Computed values

1. F-43m InP with [Y_In] = 1.2×10²¹ cm⁻³ (6.25% of In sites), ordered doping with neutral centers, lattice parameters constrained to undoped r2SCAN+rVV10 values, excluding spin-orbit coupling: r²SCAN (remark: not checked against measurements) average energy above the valence band maximum of the Y d level in the conduction band 2.59 eV, E_bottom(Y d level in CB) − E_V 2.25 eV, top of the Y-derived d level resonant in the conduction band, referenced to E_v 3.06 eV, degree of filling of the Y d-derived band lying in the conduction band 0.0 %, projection of the conduction-band Y d level onto the Y atom 35 %
2. In-site-doped InP (F-43m) with 3.1×10²⁰ Y atoms per cm³ (1.56% of that sublattice), ordered doping with neutral centers, lattice parameters constrained to undoped r2SCAN+rVV10 values, excluding spin-orbit coupling: r²SCAN (remark: not checked against measurements) average energy above the valence band maximum of the Y d level in the conduction band 2.46 eV, E_bottom(Y d level in CB) − E_V 2.24 eV, top of the Y-derived d level resonant in the conduction band, referenced to E_v 2.59 eV, degree of filling of the Y d-derived band lying in the conduction band 0.0 %, projection of the conduction-band Y d level onto the Y atom 33 %